Calculated properties

r2SCAN+D3(BJ)+SOC gives Zr3Sc3Ru2Pt4 (I4/mmm) (remark: doubtful) a mixing enthalpy with respect to P4/mmm Sc3RuPt2 and P4/mmm Zr3RuPt2 of -8.279 meV per atom.